r2SCAN+D3(BJ) run on Cu2Br3Cl (Pm) (remark: doubtful; without LO-TO splitting) finished: highest-frequency Γ mode without LO–TO splitting = 284 cm⁻¹
DFT-PBEsol run on intermetallic Ca2RhZn3 (R-3m, No. 166) finished: basal-plane ρλ = 11.15 10⁻¹⁶ Ω m², ρλ along the c-axis = 18.31 10⁻¹⁶ Ω m², polycrystalline Poisson's ratio ν (Hill average) = 0.304, longitudinal wave speed cL in a polycrystal = 4.571 km/s, aggregate shear-wave velocity VS = 2.425 km/s, Debye characteristic temperature from elastic data = 307.2 K
HSE06+D3(BJ) run on La3H3I2ClBr3 (Cm, No. 8) finished: heat of formation = -1.91 eV per atom
SevenNet-l3i5 (machine-learned potential) run on Al6GaP4As3 (R3m, No. 160) finished: bulk modulus = 76 GPa
DFT-HSE06 run on sodium lithium tantalum sulfide (Na2LiTaS4) (P-42m, No. 111), +1% uniaxial strain along [100] finished: wavenumber of the lowest-lying optical phonon at the Brillouin zone centre (negative if imaginary) = 49.12 cm⁻¹
PET-MAD-S 1.6 (machine-learned potential) run on Sn2PbSiO8 (Imm2, No. 44) finished: V/N = 11.5 A^3/atom
HISS run on cubic diamond (carbon), +3.38% shear strain between [001] and [110] finished: computed minimum direct energy gap = 7.265 eV, elastic strain energy = 12.63 meV atom⁻¹, shear stress τ = 21.80 GPa [experimental value: unstrained C (diamond, Fd-3m): smallest direct gap 7.4 eV (300 K)]
DFT-HSE06 run on rubidium lithium scandium arsenide (RbLi2ScAs2) (P-3m1, No. 164) finished: V/N = 22.4 A^3/atom
DFT-HSE06 run on cadmium zinc selenide (Cd4ZnSe5) (I-4m2, No. 119) (remark: without LO-TO splitting) finished: highest-frequency Γ mode without LO–TO splitting = 212 cm⁻¹
SOGGA run on hafnium palladium silicide (HfPdSi) (C2/m, No. 12) finished: electronic density of states near the Fermi level (within about 0.2 eV) = 0.380 states/eV per atom, total-energy difference E − E_Pnma = 95.27 meV atom⁻¹
HISS run on Y2OS2 (Cmc21, No. 36) finished: computed bandgap = 3.71 eV
TM run on K3ClI2 (P-3m1, No. 164) finished: harmonic average of the effective mass of holes over crystal directions = 1.181 mₑ